Calculated properties

ScRhPtSn (I-4m2), +1.5% biaxial strain in the (110) plane by r²SCAN => strain normal to the (110) plane -0.900 %
tetragonal Ni4Pt4Cu (I4/mmm), biaxial ε_∥ = +1.5%, (110) plane by PBEsol => strain normal to the (110) plane -1.986 %
tetragonal Pb2Mg2SSe3 (P4mm), biaxial ε_∥ = +1.5%, (110) plane by HSE06 => strain normal to the (110) plane -0.383 %
rutile RuO2, biaxial ε_∥ = -0.5%, (110) plane by r²SCAN => strain normal to the (110) plane 0.253 %
tetragonal PuPd2Si2 (I4/mmm), biaxial ε_∥ = +0.8%, (110) plane by PBEsol => strain normal to the (110) plane -1.072 %
tetragonal SrNi2P2 (I4/mmm), biaxial ε_∥ = +2.4%, (110) plane by r²SCAN => strain normal to the (110) plane -2.104 %
cubic Ti3Cu (Pm-3m), biaxial ε_∥ = +0.5%, (110) plane by PBEsol (remark: doubtful) => strain normal to the (110) plane -0.745 %
Li2CaZrAs4 (P4mm), +1.5% biaxial strain in the (110) plane by r²SCAN => strain normal to the (110) plane -0.853 %
tetragonal Ti2NiZn5 (I4/mmm), biaxial ε_∥ = +0.5%, (110) plane by r²SCAN => strain normal to the (110) plane -0.682 %
tetragonal Ca2Ni2O5 (P4/mmm), biaxial ε_∥ = +3.6%, (110) plane by r²SCAN => strain normal to the (110) plane -1.893 %
stannite Cu2ZnSiS4 (I-42m), -0.8% biaxial strain in the (110) plane by r²SCAN => strain normal to the (110) plane 0.647 %
tetragonal TiWMn (I4mm), biaxial ε_∥ = -1%, (110) plane by r²SCAN => strain normal to the (110) plane 0.887 %